In2Ga3P3As2 (space group Cm) by PBE -> harmonic mean of the directional hole effective masses 0.089 m0, Voigt–Reuss–Hill shear modulus 37.53 GPa, Young's modulus E in the Hill approximation 93.66 GPa, VRH Poisson's ratio 0.248, empirically estimated Vickers hardness 5.667 GPa
Zn₃InAlO₆ (space group R3m), -3% biaxial strain in the (0001) plane by PBEsol -> harmonic mean of the directional hole effective masses 1.165 m0, strain energy E_s 19.16 meV atom⁻¹, mean in-plane normal stress in the tension-positive convention -9.061 GPa
moissanite-6H (SiC), +2% biaxial strain in the (0001) plane by GLLB-SC -> harmonic mean of the directional hole effective masses 0.589 m0; vs experiment: unstrained SiC (6H, P63mc): hole mass 1 m_e
Sn3N4 (space group I-43d) by PBE (remark: doubtful: the gap is so narrow that the bands may be inverted) -> harmonic mean of the directional hole effective masses 1.990 m0